DFT results

At the SCAN+rVV10 level, ordered Cs$_{0.25}$Rb$_{0.25}$K$_{0.5}$Cl (P2/m) (remark: doubtful) shows a hole mass (harmonic mean over directions) of 1.794 m_e. According to GLLB-SC, ScGe$_2$BiTe$_5$ (P3m1) has a hole mass (harmonic mean over directions) of 0.251 m_e. According to r2SCAN, L-LiTa$_3$O$_8$ (remark: doubtful: two programs disagree under PBEsol) has a hole mass (harmonic mean over directions) of 2.192 m_e. According to GLLB-SC, InAl$_5$As$_3$P$_3$ (P3m1) (-0.75% uniaxial strain along [11-20]) has a hole mass (harmonic mean over directions) of 0.345 m_e.